tetragonal TaTi5Fe4Cu2 [I4/mmm, tetragonal] | EAM (force field) (remark: without LO-TO splitting) | highest Γ-point phonon frequency: 297 cm-1
trigonal BiTeF [P3m1, trigonal] | SevenNet-l3i5+D3(BJ) (machine-learned potential) (remark: without LO-TO splitting) | highest Γ-point phonon frequency: 195 cm-1
tetragonal WRh3 [I4/mmm, tetragonal] | HSE (remark: without LO-TO splitting) | highest Γ-point phonon frequency: 245 cm-1
tetragonal Nb3Cr2 [I4/mmm, tetragonal] | SevenNet-l3i5 (machine-learned potential) (remark: without LO-TO splitting) | highest Γ-point phonon frequency: 253 cm-1
RbPtO6I [P312] | MACE-MPA-0 (machine-learned potential) (remark: without LO-TO splitting) | highest Γ-point phonon frequency: 589 cm-1
hexagonal Cs2AgAuSe2 [P-6m2, hexagonal] | WC (remark: without LO-TO splitting) | highest Γ-point phonon frequency: 161 cm-1
monoclinic CoPdSi2 [P2_1, monoclinic] | GGA-PBEsol (remark: without LO-TO splitting) | highest Γ-point phonon frequency: 377 cm-1
tetragonal ZrPd [P4/nmm, tetragonal] | PET-MAD-S 1.6 (machine-learned potential) (remark: without LO-TO splitting) | highest Γ-point phonon frequency: 172 cm-1
HgPbSe [P3m1] | r²SCAN (remark: without LO-TO splitting) | highest Γ-point phonon frequency: 132 cm-1
tetragonal Cs2ScI5 [P4/mmm, tetragonal] | PET-OMAD-S (machine-learned potential) (remark: without LO-TO splitting) | highest Γ-point phonon frequency: 203 cm-1
orthorhombic LuSeCl [Pmmn, orthorhombic] | PET-OMat-S+D3(BJ) (machine-learned potential) (remark: without LO-TO splitting) | highest Γ-point phonon frequency: 250 cm-1
Cd4SnSe5 [I4/mmm] | MACE-MPA-0 (machine-learned potential) (remark: without LO-TO splitting) | highest Γ-point phonon frequency: 140 cm-1
rhombohedral NaAlS2 [R3m, rhombohedral] | LDA (remark: without LO-TO splitting) | highest Γ-point phonon frequency: 449 cm-1
tetragonal TiPt5P [P4/mmm, tetragonal] | PET-OMat-S (machine-learned potential) (remark: without LO-TO splitting) | highest Γ-point phonon frequency: 325 cm-1
C12H4N4S3 [Pna21] | rVV10 (remark: doubtful: the cell isn't fully relaxed; without LO-TO splitting) | highest Γ-point phonon frequency: 3147 cm-1
SiGeO4 [Cmmm] | r²SCAN (remark: without LO-TO splitting) | highest Γ-point phonon frequency: 906 cm-1